Compound & Symmetry & Case & Method & Median free path (heat carriers) [nm] & Median speed (heat carriers) [km/s] & Median lifetime (heat carriers) [ps] \\
\hline
baddeleyite (O2Zr) & - & 600 K & DFT-r2SCAN & 9.5 & 3.6 & 2.6 \\
AuGaSe2 & P42/m, no. 84 & 300 K & r2SCAN+rVV10 & 17 & 1.3 & 18 \\
SrLaAl3O7 & Cmm2 & at 300 K & DFT-r2SCAN & 29 & 3.2 & 10 \\
InNOZn & Pca21, no. 29 & 300 K & DFT-r2SCAN & 120 & 2.5 & 49 \\
BeSe2Zn & P3m1, no. 156 & 600 K & DFT-r2SCAN & 48 & 2.5 & 17 \\
PdAlCrO6 & P42nm & at 600 K & DFT-r2SCAN & 36 & 4.5 & 5.8 \\
GaO4Sb & P21/c, no. 14 & 600 K & DFT-r2SCAN & 18 & 3.7 & 4.5 \\
Zn2InPN4 & Pmn21 & at 300 K & DFT-r2SCAN & 370 & 3.5 & 80 \\
CeS2 & Pnma, no. 62 & 300 K & DFT-r2SCAN & 23 & 2.5 & 8.7 \\
B4CaS7 & Pmn21, no. 31 & 600 K & DFT-r2SCAN & 2.3 & 2.3 & 1.1 \\
Ca3IrN3 & Cmcm & at 600 K & DFT-r2SCAN & 17 & 2.8 & 5.1 \\
Ce3Cu3Sb4 & I-43d & at 600 K & DFT-r2SCAN & 15 & 2.3 & 5.2 \\
HfNi4Sb4Zr2 & I-42m, no. 121 & 300 K & DFT-r2SCAN & 74 & 2.7 & 22 \\
BiO6SbSr & P-31c, no. 163 & 600 K & DFT-r2SCAN & 19 & 2.5 & 7.1 \\
Ag2PdPt3S8 & P2/m & at 300 K & DFT-r2SCAN & 81 & 2.0 & 33 \\
tetragonal chalcocite (Cu2S) & - & 300 K & DFT-r2SCAN & 12 & 2.0 & 6.7 \\
Ca2Cr2O5 & Ima2 & at 300 K & r2SCAN+U & 15 & 3.4 & 4.0 \\
Sr2AgF8 & Immm & at 300 K & DFT-r2SCAN & 5.5 & 2.1 & 2.4 \\
BaCuSi2O6 & I41/acd & at 300 K & DFT-r2SCAN & 2.5 & 2.1 & 1.3 \\
Mg6MnO8V & P4/mmm, no. 123 & 600 K & r2SCAN+U & 46 & 5.3 & 9.9 \\
AlBaF6In & P3m1, no. 156 & 300 K & DFT-r2SCAN & 1.4 & 1.6 & 1.1 \\
cubic BaO3Sn & - & 300 K & DFT-r2SCAN & 15 & 3.3 & 6.7 \\
Ca2Ge & Pnma, no. 62 & 600 K & DFT-r2SCAN & 5.3 & 2.3 & 2.1 \\
CoO4V & Cmcm, no. 63 & 300 K & r2SCAN+U & 93 & 3.9 & 22 \\
Au2GaNiO6 & C2/c, no. 15 & 600 K & r2SCAN+U & 32 & 2.9 & 9.5 \\
Ca7N6Sn & Ibam, no. 72 & 300 K & DFT-r2SCAN & 19 & 3.4 & 4.8 \\
triclinic CuWO4 & P-1 & at 300 K & DFT-r2SCAN & 38 & 2.5 & 12 \\
CaAl2SiO6 & Cc & at 300 K & DFT-r2SCAN & 40 & 4.7 & 7.7 \\
L12 Al3Ti & - & 300 K & DFT-r2SCAN & 25 & 3.1 & 8.2 \\
KZn4Sb3O12 & R3 & at 300 K & DFT-r2SCAN & 82 & 3.0 & 22 \\
Mn2PtS6 & C2/m, no. 12 & 600 K & r2SCAN+rVV10 & 52 & 2.7 & 18 \\
Ca2O6RhSb & P21/c, no. 14 & 600 K & DFT-r2SCAN & 14 & 3.6 & 3.5 \\